Computed values

* Zr3Ni4Sb2As2 (Fmm2), neutral As-on-Ni antisite, 33-atom cell, from the pure elements: r2SCAN formation energy 1.92 eV
* hexagonal MoRu2 (P63/mmc, no. 194): HSE06 density of states within about 0.2 eV of the Fermi level 0.746 states/eV per atom
* cubic MgLaCuGa (F-43m, no. 216), substitutional lead on the magnesium site, substituted fraction x = 1/8: r2SCAN lattice constant a 7.014 Å, mean distance from the doped site to its 8 nearest neighbours 3.143 Å, change in volume per atom 0.738 %
* hexagonal Zr4SnPN2(11-20) surface (P-6m2, no. 187), thickness t = 5.0 Å: HSE06 density of states within about 0.2 eV of the Fermi level 0.416 states/eV per atom
* rhombohedral ScGeBiTe4 (R3m, no. 160): rev-vdW-DF2 formation energy -0.53 eV/atom
* cubic Mn4N (tetramanganese nitride) (Pm-3m, no. 221), substitutional bismuth on the manganese site (12-fold site), dopant: Bi, 3.12%: PBEsol (remark: doubtful) density of states within about 0.4 eV of the Fermi level 0.947 states/eV per atom
* YLu3Cu4C4 (I-42m): PET-OMat-S (machine-learned potential) shear modulus (Hill average) 60.22 GPa, Young's modulus (Hill average) 155.1 GPa, highest zone-centre vibration of the computed cell 838.7 cm⁻¹, energy of mixing from YCuC and LuCuC in the P42/mmc structure 0.534 meV/atom, Poisson's ratio (Hill average) 0.288, longitudinal speed of sound in a polycrystal 4.931 km/s
* Pt8In2P (Cmmm): mBEEF density of states within about 0.4 eV of the Fermi level 0.439 states/eV per atom
* NbRh (P21/m): PBEsol density of states within about 0.2 eV of the Fermi level 0.829 states/eV per atom, mean Fermi velocity 4.263 10⁵ m/s
* trigonal InAlSbAs(11-20) surface (P3m1, no. 156), thickness t = 8.6 Å: PBEsol ionization energy 5.08 eV
* orthorhombic MgPdCuO4 (Imma, no. 74), neutral magnesium antisite on the palladium site, 28-atom supercell, referenced to the pure elements: PBEsol (remark: doubtful) formation energy -3.93 eV
* Ra2CuPoO6 (Fm-3m), Br substituting for Po, 1 in 4: PBEsol density of states within about 0.4 eV of the Fermi level 0.362 states/eV per atom
* orthorhombic Mg2RhIn3 (Pmma, no. 51), neutral magnesium antisite on the indium site (8-fold site), 24-site supercell: r2SCAN density of states within about 0.4 eV of the Fermi level 0.357 states/eV per atom
* hexagonal Cs2Mo3As3 (P-6m2, no. 187), substitutional phosphorus on the arsenic site (site 2 of 2), substituted fraction x = 1/12: r2SCAN lattice constant a 10.83 Å, lattice constant c 4.454 Å, mean distance from the doped site to its 4 nearest neighbours 2.498 Å, change in volume per atom -0.331 %
* tetragonal Ca2Ir3PdGe4 (P-4m2, no. 115), neutral boron interstitial defect, 30-site supercell: PBEsol density of states within about 0.4 eV of the Fermi level 0.459 states/eV per atom
* trigonal HfZr2MoN4 (P3m1, no. 156), substitutional niobium on the hafnium site, substituted fraction x = 1/4: PBEsol substitution energy 0.84 eV
* orthorhombic WMo2NbC4 (Imm2, no. 44): MACE-MPA-0 (machine-learned potential) bulk modulus 395 GPa
* tetragonal Cs3TaO4(100) surface (I-42m, no. 121), thickness t = 9.2 Å: r2SCAN+D3(BJ)-ATM ionization energy 4.61 eV
* orthorhombic La2PdSi3 (Fmmm, no. 69), substitutional yttrium on the lanthanum site (next to 4 Pd and 8 Si), substituted fraction x = 1/8: SCAN+rVV10 (remark: doubtful: it includes the strain energy of another functional's geometry) substitution energy 0.04 eV
* monoclinic Sc2Co2Si (C2/m, no. 12), neutral missing scandium atom, 35-atom supercell, referenced to the pure elements: PBEsol formation energy 3.28 eV
* Ta3V2CN4 (P-6m2): r2SCAN density of states within about 0.4 eV of the Fermi level 0.392 states/eV per atom
* tetragonal BaIrPdIn2 (P4/nmm, no. 129): PBEsol density of states within about 0.4 eV of the Fermi level 0.552 states/eV per atom
* trigonal In2BNP2 (P3m1, no. 156), substitutional germanium on the boron site, substituted fraction x = 1/4: PBEsol lattice constant a 3.687 Å, lattice constant c 9.175 Å, mean distance from the doped site to its nearest neighbour 1.916 Å, change in volume per atom 4.688 %
* orthorhombic VWMo2Si8(010) surface (Cmm2, no. 35), thickness t = 3.9 Å: PET-OMat-S (machine-learned potential) surface energy 2.18 J/m2